Simulation summary

1. CoSnP₂O₈ (P2₁/m): r2SCAN+U maximum local magnetic moment 2.60 Bohr magnetons, μ_0M_s 0.00 T, energy of the lowest non-ferromagnetic order relative to the ferromagnetic state -3 meV per magnetic atom
2. inverse spinel NFO (Imma), double counting: following, bands: pbesol, kelvin: 600, wavelength: 633: PBEsol+DMFT at 600 K with no U on the anions DMFT reflectance at 633 nm 11 %, optical absorption coefficient α at λ = 633 nm (DMFT) 0.0 per μm, optical absorption edge of the insulator at α = 5 μm⁻¹ from dynamical mean-field theory 3.4 eV, solar absorptance α_s of the 200 nm insulating film (DMFT) 3 %